r2SCAN+rVV10 gives HfO$_2$ (polar orthorhombic Pca2₁) doped with Ba on 6.25% of the cation sublattice and charge-balanced by vacancies on 3.12% of O sites ((111) film, -2% biaxial strain, one Hf$_{30}$Ba$_2$O$_{62}$ SQS) a mean Born dynamical charge of Ba of 2.88 e, a mean Born dynamical charge of Hf of 5.16 e and a mean Born dynamical charge of O of -2.59 e.